Relaxed structures from a DFT study of Be on Ga's site in GaAs (F-43m)

They can include metastable forms and reference structures, such as a clean host or a free molecule. Learned potentials proposed many of the starting structures, and made any amorphous part.

A periodic cell (As128BeGa127, charge -1), relaxed in HSE06:
256
Lattice="-11.3671 11.3671 11.3671 11.3671 -11.3671 11.3671 11.3671 11.3671 -11.3671" pbc="T T T"
Ga 11.395 8.571 -8.57
Ga 8.572 11.394 -8.57
As 7.107 7.107 -7.107
As 12.782 7.122 -7.121
As 9.949 9.948 -7.118
As 7.122 12.781 -7.122
Ga 5.686 5.686 -5.687
Ga 11.371 5.695 -5.695
Ga 8.534 8.533 -5.694
Ga 5.695 11.371 -5.695
As 7.102 4.262 -4.262
As 12.788 4.268 -4.267
As 4.262 7.102 -4.262
As 9.946 7.106 -4.266
As 7.107 9.946 -4.266
As 4.268 12.788 -4.268
Ga 5.675 2.842 -2.842
Ga 11.368 2.844 -2.844
Ga 17.062 2.832 -2.832
Ga 2.842 5.675 -2.842
Ga 8.525 5.685 -2.845
Ga 14.212 5.681 -2.841
Ga 5.685 8.525 -2.845
Ga 11.369 8.526 -2.845
Ga 2.845 11.369 -2.845
Ga 8.526 11.369 -2.845
Ga 5.682 14.212 -2.841
Ga 2.832 17.062 -2.832
As 7.099 1.42 -1.42
As 12.789 1.421 -1.421
As 18.487 1.418 -1.417
As 4.245 4.245 -1.415
As 9.945 4.263 -1.421
As 15.634 4.259 -1.42
As 1.42 7.099 -1.42
As 7.099 7.099 -1.421
As 12.789 7.104 -1.421
As 4.263 9.946 -1.422
As 9.945 9.945 -1.421
As 1.421 12.789 -1.422
As 7.104 12.789 -1.421
As 4.259 15.634 -1.42
As 1.418 18.487 -1.417
As 1.324 1.324 -1.323
Be 0.001 0 0
Ga 5.669 0 0
Ga 11.366 0 0
Ga 17.065 -0.001 0.001
Ga 2.797 2.796 -0.027
Ga 8.521 2.841 -0.001
Ga 14.212 2.84 0.002
Ga 0 5.668 0
Ga 5.671 5.672 -0.004
Ga 11.367 5.683 0.001
Ga 2.84 8.522 -0.002
Ga 8.522 8.522 -0.001
Ga -0.001 11.367 0
Ga 5.683 11.367 0
Ga 2.84 14.212 0.002
Ga 0 17.065 0.001
As 1.324 -1.324 1.325
As -1.323 1.323 1.324
As 7.099 -1.42 1.421
As 12.788 -1.422 1.422
As 18.487 -1.419 1.419
As 4.248 1.419 1.419
As 9.945 1.422 1.422
As 15.635 1.42 1.421
As 1.418 4.247 1.418
As 7.1 4.261 1.421
As 12.788 4.263 1.422
As -1.42 7.099 1.42
As 4.26 7.101 1.421
As 9.945 7.104 1.422
As 1.421 9.945 1.422
As 7.104 9.946 1.422
As -1.423 12.788 1.422
As 4.262 12.789 1.422
As 1.419 15.635 1.421
As -1.418 18.486 1.419
Ga 5.674 -2.842 2.842
Ga 11.368 -2.845 2.845
Ga 17.062 -2.834 2.833
Ga 2.796 -0.027 2.796
Ga 8.521 -0.002 2.841
Ga 14.212 0.002 2.841
Ga -0.027 2.795 2.797
Ga 5.672 2.834 2.834
Ga 11.365 2.845 2.845
Ga 17.06 2.841 2.842
Ga -2.842 5.674 2.842
Ga 2.833 5.672 2.833
Ga 8.522 5.683 2.842
Ga 14.209 5.685 2.846
Ga -0.002 8.521 2.841
Ga 5.682 8.522 2.842
Ga 11.365 8.527 2.846
Ga -2.846 11.368 2.845
Ga 2.844 11.365 2.845
Ga 8.526 11.365 2.846
Ga 0.001 14.212 2.841
Ga 5.684 14.209 2.846
Ga -2.834 17.062 2.834
Ga 2.841 17.059 2.843
As 4.244 -1.415 4.245
As 1.418 1.418 4.249
As -1.415 4.244 4.245
As 7.102 -4.262 4.263
As 12.788 -4.268 4.268
As 9.945 -1.421 4.263
As 15.634 -1.421 4.26
As 7.1 1.421 4.261
As 12.788 1.422 4.263
As 4.26 4.26 4.26
As 9.946 4.268 4.269
As 15.632 4.262 4.262
As -4.263 7.101 4.263
As 1.421 7.1 4.26
As 7.105 7.105 4.266
As 12.788 7.107 4.267
As -1.422 9.945 4.263
As 4.268 9.946 4.269
As 9.946 9.947 4.268
As -4.269 12.788 4.268
As 1.421 12.788 4.264
As 7.106 12.788 4.267
As -1.421 15.633 4.261
As 4.262 15.632 4.263
Ga 5.687 -5.687 5.687
Ga 11.371 -5.696 5.696
Ga 2.842 -2.842 5.675
Ga 8.525 -2.845 5.685
Ga 14.212 -2.842 5.682
Ga 0 0 5.67
Ga 5.671 -0.004 5.672
Ga 11.367 0 5.684
Ga -2.842 2.842 5.675
Ga 2.833 2.833 5.673
Ga 8.522 2.842 5.683
Ga 14.208 2.845 5.685
Ga -5.687 5.686 5.687
Ga -0.004 5.671 5.671
Ga 5.68 5.68 5.681
Ga 11.362 5.696 5.697
Ga -2.846 8.525 5.685
Ga 2.841 8.522 5.682
Ga 8.525 8.525 5.693
Ga -5.696 11.371 5.696
Ga -0.001 11.366 5.684
Ga 5.696 11.363 5.696
Ga -2.842 14.212 5.683
Ga 2.845 14.208 5.686
As 7.107 -7.108 7.108
As 12.782 -7.122 7.122
As 4.262 -4.263 7.103
As 9.946 -4.267 7.107
As 1.42 -1.421 7.1
As 7.099 -1.421 7.099
As 12.789 -1.421 7.104
As -1.42 1.42 7.1
As 4.26 1.421 7.101
As 9.945 1.422 7.105
As -4.263 4.262 7.103
As 1.421 4.26 7.101
As 7.105 4.265 7.105
As 12.788 4.267 7.107
As -7.108 7.107 7.108
As -1.421 7.098 7.099
As 4.265 7.105 7.105
As 9.952 7.123 7.123
As -4.267 9.946 7.107
As 1.421 9.945 7.104
As 7.122 9.952 7.123
As -7.123 12.782 7.123
As -1.422 12.788 7.104
As 4.266 12.787 7.108
Ga 8.534 -5.696 8.534
Ga 5.685 -2.846 8.526
Ga 11.369 -2.845 8.526
Ga 2.84 -0.002 8.522
Ga 8.522 -0.002 8.522
Ga -0.002 2.84 8.522
Ga 5.682 2.841 8.522
Ga 11.365 2.846 8.527
Ga -2.846 5.685 8.526
Ga 2.842 5.682 8.522
Ga 8.525 5.692 8.526
Ga -5.695 8.534 8.534
Ga -0.002 8.522 8.522
Ga 5.692 8.525 8.526
Ga -2.846 11.369 8.527
Ga 2.845 11.365 8.527
Ga 11.395 -8.571 8.571
Ga 11.339 8.572 8.572
Ga 8.572 11.34 8.572
Ga -8.571 11.394 8.572
As 9.949 -7.12 9.95
As 7.107 -4.267 9.946
As 4.263 -1.422 9.946
As 9.945 -1.422 9.945
As 1.421 1.422 9.946
As 7.103 1.421 9.946
As -1.422 4.263 9.946
As 4.268 4.268 9.947
As 9.946 4.268 9.948
As -4.267 7.107 9.947
As 1.421 7.104 9.946
As -7.119 9.949 9.949
As -1.422 9.945 9.945
As 4.268 9.947 9.947
As 7.123 7.122 9.953
As 10.044 10.044 10.044
Ga 8.572 8.571 11.341
Ga 8.571 -8.572 11.396
Ga 5.696 -5.696 11.372
Ga 2.845 -2.845 11.369
Ga 8.526 -2.846 11.369
Ga 0 0 11.368
Ga 5.683 -0.001 11.368
Ga -2.846 2.845 11.369
Ga 2.844 2.845 11.366
Ga 8.526 2.845 11.366
Ga -5.696 5.696 11.372
Ga -0.001 5.683 11.367
Ga 5.696 5.696 11.363
Ga -2.846 8.527 11.369
Ga 2.845 8.526 11.366
Ga -8.571 8.571 11.395
As 7.122 -7.123 12.783
As 4.268 -4.269 12.788
As 1.421 -1.422 12.789
As 7.104 -1.422 12.789
As -1.423 1.422 12.789
As 4.263 1.421 12.789
As -4.269 4.268 12.789
As 1.421 4.263 12.789
As 7.106 4.266 12.788
As -7.123 7.122 12.783
As -1.422 7.104 12.789
As 4.266 7.106 12.788
Ga 5.682 -2.842 14.213
Ga 2.84 0.002 14.213
Ga 0.001 2.841 14.213
Ga 5.684 2.845 14.209
Ga -2.842 5.682 14.213
Ga 2.845 5.685 14.209
As 4.26 -1.421 15.634
As 1.42 1.42 15.635
As -1.421 4.26 15.634
As 4.261 4.262 15.632
Ga 2.833 -2.833 17.063
Ga 0 0 17.066
Ga -2.834 2.833 17.062
Ga 2.841 2.842 17.06
As 1.418 -1.418 18.487
As -1.418 1.418 18.487

A periodic cell (As128BeGa127, charge -1), relaxed in DD-r2SCAN (8.6% exact exchange):
256
Lattice="-11.3151 11.3151 11.3151 11.3151 -11.3151 11.3151 11.3151 11.3151 -11.3151" pbc="T T T"
Ga 11.342 8.53 -8.53
Ga 8.529 11.342 -8.53
As 7.074 7.075 -7.074
As 12.723 7.088 -7.088
As 9.903 9.903 -7.086
As 7.088 12.724 -7.088
Ga 5.66 5.661 -5.66
Ga 11.318 5.669 -5.668
Ga 8.494 8.495 -5.669
Ga 5.668 11.319 -5.669
As 7.069 4.243 -4.242
As 12.729 4.248 -4.248
As 4.242 7.07 -4.242
As 9.9 7.074 -4.247
As 7.074 9.901 -4.247
As 4.248 12.729 -4.248
Ga 5.648 2.829 -2.828
Ga 11.316 2.832 -2.831
Ga 16.984 2.82 -2.82
Ga 2.828 5.649 -2.828
Ga 8.486 5.659 -2.832
Ga 14.147 5.656 -2.828
Ga 5.658 8.486 -2.832
Ga 11.316 8.487 -2.832
Ga 2.831 11.317 -2.831
Ga 8.487 11.317 -2.832
Ga 5.656 14.147 -2.828
Ga 2.82 16.984 -2.82
As 7.066 1.414 -1.413
As 12.73 1.415 -1.415
As 18.401 1.412 -1.411
As 4.226 4.227 -1.408
As 9.899 4.244 -1.415
As 15.561 4.241 -1.414
As 1.413 7.067 -1.413
As 7.066 7.067 -1.414
As 12.73 7.071 -1.415
As 4.243 9.9 -1.415
As 9.899 9.9 -1.415
As 1.415 12.73 -1.415
As 7.071 12.73 -1.415
As 4.24 15.562 -1.414
As 1.411 18.402 -1.411
As 1.322 1.323 -1.322
Be 0 0 0
Ga 5.643 0 0
Ga 11.314 0 0
Ga 16.986 0 0
Ga 2.785 2.785 -0.027
Ga 8.482 2.828 -0.001
Ga 14.147 2.828 0.002
Ga -0.001 5.643 0
Ga 5.646 5.646 -0.003
Ga 11.314 5.658 0
Ga 2.827 8.483 -0.001
Ga 8.483 8.484 -0.001
Ga -0.001 11.315 0
Ga 5.657 11.315 0
Ga 2.827 14.148 0.002
Ga -0.001 16.987 0
As 1.322 -1.323 1.323
As -1.323 1.323 1.323
As 7.066 -1.414 1.414
As 12.73 -1.415 1.416
As 18.401 -1.412 1.412
As 4.228 1.412 1.412
As 9.899 1.415 1.416
As 15.563 1.414 1.414
As 1.411 4.229 1.412
As 7.068 4.241 1.415
As 12.73 4.244 1.416
As -1.414 7.067 1.414
As 4.24 7.068 1.415
As 9.899 7.072 1.415
As 1.415 9.9 1.416
As 7.071 9.9 1.415
As -1.416 12.73 1.416
As 4.243 12.73 1.416
As 1.413 15.563 1.414
As -1.412 18.401 1.412
Ga 5.648 -2.829 2.829
Ga 11.316 -2.832 2.832
Ga 16.983 -2.82 2.821
Ga 2.785 -0.027 2.786
Ga 8.482 -0.002 2.828
Ga 14.147 0.002 2.828
Ga -0.028 2.785 2.786
Ga 5.646 2.82 2.821
Ga 11.313 2.832 2.832
Ga 16.981 2.829 2.829
Ga -2.829 5.649 2.829
Ga 2.82 5.646 2.821
Ga 8.482 5.656 2.829
Ga 14.143 5.659 2.833
Ga -0.002 8.483 2.828
Ga 5.656 8.483 2.829
Ga 11.313 8.488 2.833
Ga -2.832 11.316 2.832
Ga 2.831 11.314 2.832
Ga 8.487 11.313 2.833
Ga 0.001 14.147 2.828
Ga 5.658 14.144 2.833
Ga -2.821 16.984 2.821
Ga 2.828 16.981 2.829
As 7.069 -4.243 4.243
As 12.729 -4.248 4.248
As 4.226 -1.409 4.227
As 9.899 -1.415 4.244
As 15.561 -1.414 4.241
As 1.411 1.412 4.229
As 7.068 1.415 4.241
As 12.73 1.415 4.244
As -1.409 4.227 4.227
As 4.24 4.241 4.241
As 9.9 4.248 4.249
As 15.56 4.243 4.243
As -4.243 7.07 4.243
As 1.414 7.068 4.241
As 7.072 7.073 4.246
As 12.729 7.074 4.247
As -1.416 9.9 4.244
As 4.248 9.901 4.249
As 9.901 9.902 4.249
As -4.249 12.729 4.249
As 1.415 12.73 4.244
As 7.074 12.73 4.247
As -1.415 15.562 4.241
As 4.242 15.56 4.243
Ga 2.828 -2.829 5.649
Ga 0 0 5.644
Ga 5.646 -0.004 5.647
Ga -2.829 2.829 5.649
Ga 2.82 2.82 5.646
Ga -0.004 5.646 5.646
Ga 5.66 -5.661 5.661
Ga 11.318 -5.669 5.669
Ga 8.486 -2.832 5.659
Ga 14.147 -2.829 5.656
Ga 11.314 0 5.658
Ga 8.482 2.829 5.656
Ga 14.143 2.832 5.659
Ga -5.661 5.661 5.661
Ga 5.654 5.655 5.655
Ga 11.311 5.669 5.669
Ga -2.833 8.486 5.659
Ga 2.828 8.483 5.656
Ga 8.486 8.486 5.667
Ga -5.669 11.319 5.669
Ga -0.001 11.315 5.658
Ga 5.668 11.311 5.669
Ga -2.829 14.147 5.656
Ga 2.832 14.144 5.659
As 7.074 -7.075 7.075
As 12.723 -7.088 7.089
As 4.242 -4.243 7.07
As 9.9 -4.247 7.075
As 1.413 -1.414 7.067
As 7.066 -1.414 7.067
As 12.73 -1.415 7.072
As -1.414 1.414 7.067
As 4.24 1.415 7.069
As 9.899 1.415 7.072
As -4.243 4.243 7.07
As 1.414 4.241 7.068
As 7.072 4.245 7.073
As 12.729 4.247 7.075
As -7.075 7.075 7.075
As -1.415 7.067 7.067
As 4.245 7.072 7.073
As 9.906 7.088 7.089
As -4.248 9.901 7.075
As 1.415 9.9 7.072
As 7.088 9.907 7.089
As -7.089 12.724 7.089
As -1.416 12.73 7.072
As 4.246 12.73 7.075
Ga 11.342 -8.53 8.53
Ga 8.494 -5.669 8.495
Ga 5.658 -2.832 8.487
Ga 11.316 -2.832 8.488
Ga 2.827 -0.002 8.483
Ga 8.483 -0.001 8.484
Ga -0.002 2.828 8.483
Ga 5.656 2.829 8.483
Ga 11.313 2.832 8.488
Ga -2.833 5.659 8.487
Ga 2.828 5.656 8.483
Ga 8.486 5.666 8.487
Ga -5.67 8.495 8.495
Ga -0.002 8.483 8.484
Ga 5.666 8.486 8.487
Ga 11.287 8.53 8.53
Ga -8.53 11.342 8.53
Ga -2.833 11.317 8.488
Ga 2.832 11.313 8.488
Ga 8.529 11.288 8.53
As 9.903 -7.086 9.904
As 7.074 -4.247 9.901
As 4.243 -1.415 9.9
As 9.899 -1.415 9.9
As 1.415 1.415 9.9
As 7.071 1.415 9.9
As -1.416 4.244 9.9
As 4.248 4.248 9.901
As 9.901 4.248 9.902
As -4.247 7.074 9.901
As 1.414 7.072 9.9
As 7.088 7.088 9.907
As -7.087 9.903 9.904
As -1.416 9.9 9.9
As 4.248 9.901 9.902
As 9.992 9.993 9.993
Ga 8.53 -8.53 11.343
Ga 5.668 -5.669 11.319
Ga 2.831 -2.832 11.317
Ga 8.487 -2.832 11.317
Ga -0.001 0 11.315
Ga 5.657 0 11.315
Ga -2.832 2.832 11.317
Ga 2.831 2.832 11.314
Ga 8.487 2.832 11.314
Ga -5.67 5.669 11.319
Ga -0.001 5.658 11.315
Ga 5.668 5.669 11.312
Ga -8.53 8.53 11.343
Ga -2.833 8.487 11.317
Ga 2.832 8.487 11.314
Ga 8.529 8.53 11.288
As 7.088 -7.089 12.724
As 4.248 -4.248 12.73
As 1.415 -1.415 12.731
As 7.071 -1.415 12.731
As -1.416 1.415 12.731
As 4.243 1.415 12.73
As -4.249 4.248 12.73
As 1.415 4.244 12.73
As 7.074 4.247 12.73
As -7.089 7.088 12.724
As -1.416 7.072 12.731
As 4.246 7.074 12.73
Ga 5.656 -2.829 14.148
Ga 2.827 0.002 14.148
Ga 0.001 2.828 14.148
Ga 5.658 2.832 14.144
Ga -2.829 5.656 14.148
Ga 2.832 5.659 14.144
As 4.24 -1.415 15.562
As 1.413 1.414 15.564
As -1.415 4.241 15.562
As 4.242 4.243 15.561
Ga 2.82 -2.82 16.984
Ga -0.001 0 16.987
Ga -2.821 2.82 16.984
Ga 2.828 2.829 16.982
As 1.411 -1.412 18.402
As -1.412 1.412 18.402

A periodic cell (As128BeGa127, charge -1), relaxed in r2SCAN:
256
Lattice="-11.3357 11.3357 11.3357 11.3357 -11.3357 11.3357 11.3357 11.3357 -11.3357" pbc="T T T"
Ga 11.363 8.546 -8.545
Ga 8.545 11.363 -8.545
As 7.087 7.087 -7.087
As 12.746 7.102 -7.101
As 9.921 9.921 -7.099
As 7.101 12.747 -7.101
Ga 5.67 5.671 -5.671
Ga 11.339 5.679 -5.679
Ga 8.51 8.51 -5.679
Ga 5.679 11.34 -5.679
As 7.082 4.25 -4.25
As 12.752 4.256 -4.256
As 4.25 7.083 -4.25
As 9.918 7.087 -4.254
As 7.087 9.919 -4.254
As 4.255 12.753 -4.256
Ga 5.659 2.834 -2.834
Ga 11.337 2.837 -2.836
Ga 17.015 2.825 -2.825
Ga 2.833 5.659 -2.834
Ga 8.501 5.669 -2.837
Ga 14.173 5.666 -2.833
Ga 5.669 8.502 -2.837
Ga 11.337 8.503 -2.837
Ga 2.836 11.337 -2.836
Ga 8.502 11.338 -2.837
Ga 5.666 14.173 -2.834
Ga 2.825 17.015 -2.825
As 7.079 1.416 -1.416
As 12.753 1.418 -1.417
As 18.435 1.414 -1.414
As 4.234 4.234 -1.411
As 15.59 4.248 -1.417
As 9.917 4.251 -1.417
As 1.416 7.08 -1.416
As 7.079 7.08 -1.417
As 12.753 7.084 -1.417
As 4.251 9.918 -1.418
As 9.917 9.918 -1.418
As 1.417 12.754 -1.418
As 7.084 12.754 -1.417
As 4.248 15.59 -1.417
As 1.414 18.435 -1.414
As 1.323 1.324 -1.323
Be 0 0 0
Ga 5.653 0 0
Ga 11.335 0 0
Ga 17.017 0 0
Ga 2.789 2.79 -0.027
Ga 8.497 2.833 -0.001
Ga 14.173 2.833 0.002
Ga -0.001 5.653 0
Ga 5.656 5.656 -0.004
Ga 11.335 5.668 0
Ga 2.832 8.498 -0.002
Ga 8.498 8.499 -0.001
Ga -0.001 11.336 0
Ga 5.667 11.336 0
Ga 2.832 14.173 0.002
Ga -0.001 17.018 0
As 1.323 -1.324 1.324
As -1.324 1.324 1.324
As 7.079 -1.416 1.417
As 12.753 -1.418 1.418
As 18.435 -1.414 1.415
As 4.235 1.414 1.415
As 9.917 1.418 1.418
As 15.591 1.416 1.417
As 1.414 4.236 1.415
As 7.08 4.248 1.417
As 12.753 4.251 1.418
As -1.417 7.08 1.417
As 4.248 7.081 1.417
As 9.917 7.085 1.418
As 1.417 9.918 1.418
As 7.084 9.918 1.418
As -1.418 12.754 1.418
As 4.251 12.753 1.418
As 1.416 15.592 1.417
As -1.415 18.435 1.415
Ga 5.659 -2.834 2.834
Ga 11.337 -2.837 2.837
Ga 17.014 -2.825 2.826
Ga 2.79 -0.028 2.79
Ga 8.497 -0.002 2.833
Ga 14.173 0.002 2.833
Ga -0.028 2.79 2.79
Ga 5.656 2.825 2.826
Ga 11.334 2.837 2.837
Ga 17.012 2.834 2.834
Ga -2.834 5.659 2.834
Ga 2.825 5.656 2.826
Ga 8.498 5.666 2.834
Ga 14.169 5.669 2.838
Ga -0.002 8.498 2.833
Ga 5.666 8.498 2.834
Ga 11.333 8.503 2.838
Ga -2.837 11.337 2.837
Ga 2.836 11.334 2.837
Ga 8.502 11.334 2.838
Ga 0.001 14.173 2.833
Ga 5.669 14.17 2.838
Ga -2.826 17.015 2.826
Ga 2.833 17.012 2.834
As 4.234 -1.411 4.235
As 15.59 -1.417 4.249
As 1.414 1.414 4.236
As 7.08 1.417 4.249
As -1.412 4.234 4.234
As 4.248 4.248 4.249
As 1.416 7.081 4.249
As -1.418 15.59 4.249
As 7.082 -4.25 4.251
As 12.752 -4.256 4.256
As 9.917 -1.418 4.252
As 12.753 1.418 4.252
As 9.918 4.256 4.256
As 15.588 4.25 4.251
As -4.251 7.082 4.251
As 7.085 7.085 4.254
As 12.752 7.087 4.255
As -1.418 9.918 4.252
As 4.255 9.919 4.256
As 9.919 9.92 4.256
As -4.257 12.753 4.256
As 1.417 12.753 4.252
As 7.087 12.753 4.255
As 4.25 15.589 4.251
Ga 5.67 -5.671 5.671
Ga 11.339 -5.679 5.68
Ga 2.833 -2.834 5.66
Ga 8.501 -2.837 5.67
Ga 14.173 -2.834 5.667
Ga 0 0 5.654
Ga 5.656 -0.004 5.657
Ga 11.335 0 5.668
Ga -2.835 2.834 5.66
Ga 2.825 2.825 5.657
Ga 8.498 2.834 5.667
Ga 14.169 2.837 5.67
Ga -5.672 5.671 5.671
Ga -0.004 5.656 5.657
Ga 5.664 5.665 5.665
Ga 11.331 5.679 5.68
Ga -2.838 8.502 5.67
Ga 2.833 8.498 5.667
Ga 8.501 8.502 5.677
Ga -5.68 11.339 5.68
Ga -0.001 11.336 5.668
Ga 5.679 11.332 5.68
Ga -2.835 14.173 5.667
Ga 2.837 14.17 5.67
As 7.087 -7.088 7.088
As 12.746 -7.102 7.102
As 4.25 -4.25 7.083
As 9.918 -4.255 7.088
As 1.416 -1.416 7.08
As 7.079 -1.417 7.08
As 12.753 -1.418 7.085
As -1.417 1.416 7.08
As 4.248 1.417 7.081
As 9.917 1.418 7.085
As 1.416 4.248 7.081
As -4.251 4.25 7.083
As 7.085 4.253 7.086
As 12.752 4.255 7.088
As -7.088 7.088 7.088
As -1.418 7.08 7.08
As 4.253 7.085 7.086
As 9.924 7.102 7.102
As -4.255 9.919 7.088
As 1.417 9.918 7.085
As 7.101 9.925 7.102
As -7.102 12.747 7.102
As -1.418 12.753 7.085
As 4.254 12.753 7.088
Ga 11.363 -8.546 8.546
Ga 8.51 -5.679 8.511
Ga 5.669 -2.837 8.502
Ga 11.337 -2.838 8.503
Ga 2.832 -0.002 8.498
Ga 8.498 -0.001 8.499
Ga -0.002 2.833 8.498
Ga 5.666 2.834 8.499
Ga 11.333 2.838 8.503
Ga -2.838 5.669 8.502
Ga 2.833 5.666 8.499
Ga 8.501 5.677 8.502
Ga -5.68 8.51 8.511
Ga -0.002 8.499 8.499
Ga 5.676 8.502 8.502
Ga 11.307 8.546 8.546
Ga -2.838 11.338 8.503
Ga 2.837 11.334 8.503
Ga 8.545 11.308 8.546
Ga -8.546 11.363 8.546
As 9.921 -7.1 9.922
As 7.087 -4.255 9.919
As 4.251 -1.418 9.918
As 9.917 -1.418 9.918
As 1.417 1.418 9.918
As 7.084 1.418 9.918
As -1.418 4.251 9.918
As 4.255 4.256 9.919
As 9.919 4.256 9.92
As -4.255 7.087 9.919
As 1.417 7.084 9.918
As 7.101 7.102 9.925
As -7.1 9.921 9.922
As -1.419 9.918 9.918
As 4.255 9.919 9.92
As 10.012 10.012 10.013
Ga 5.679 -5.68 11.34
Ga 2.836 -2.837 11.338
Ga 8.502 -2.838 11.338
Ga -0.001 0 11.336
Ga 5.667 0 11.336
Ga -2.837 2.837 11.338
Ga 2.836 2.837 11.335
Ga 8.502 2.838 11.334
Ga -5.68 5.679 11.34
Ga -0.001 5.668 11.336
Ga 5.679 5.679 11.332
Ga -2.838 8.503 11.338
Ga 2.837 8.503 11.334
Ga 8.545 8.546 11.308
Ga 8.545 -8.546 11.364
Ga -8.546 8.546 11.364
As 7.101 -7.102 12.747
As -7.102 7.102 12.747
As 4.255 -4.256 12.753
As 1.417 -1.418 12.754
As 7.084 -1.418 12.754
As -1.418 1.418 12.754
As 4.251 1.418 12.754
As -4.257 4.256 12.753
As 1.417 4.251 12.754
As 7.087 4.255 12.753
As -1.418 7.084 12.754
As 4.254 7.087 12.753
Ga 5.666 -2.834 14.174
Ga 2.832 0.002 14.174
Ga 0.001 2.833 14.174
Ga 5.669 2.837 14.17
Ga -2.835 5.666 14.173
Ga 2.837 5.669 14.17
As 4.248 -1.417 15.591
As 1.416 1.416 15.592
As -1.418 4.248 15.591
As 4.25 4.25 15.589
Ga 2.825 -2.825 17.015
Ga -0.001 0 17.018
Ga -2.826 2.825 17.015
Ga 2.833 2.834 17.012
As 1.414 -1.414 18.436
As -1.415 1.414 18.436
